Simulation summary

With PBEsol, we obtain for randomly distributed O interstitials in hexagonal ruthenium [P63/mmc, No. 194] (defect-to-lattice-site ratio 6.2:100) a typical nearest-neighbour O–O separation of 3.40 Å, a typical interatomic distance from oxygen to the closest ruthenium atom of 1.90 Å and a typical nearest-neighbour Ru–Ru separation of 2.55 Å.
With r²SCAN, we obtain for an O atom (bonded to 1 In and 3 Zn; 3.39 Å from the defect) at an O vacancy holding two H (charge +2; as one H on metal and a hydroxyl; the missing O was bonded to 3 In and 1 Zn; nearest metals Zn at 2.1 Å, In at 2.1 Å, In at 2.2 Å, In at 2.7 Å and Zn at 2.8 Å) in amorphous In-Zn oxide (In:Zn = 1:3) (remark: not checked against measurements; a learned potential made the glass; without the cell's charged background, about 0.2 eV higher per unit of positive charge; with the core hole its sign may differ) an initial-state oxygen 1s core-electron binding energy minus its mean value in the film without defects of 0.17 eV and an O 1s BE shift (initial state only, same atom, defective minus pristine) of 0.19 eV.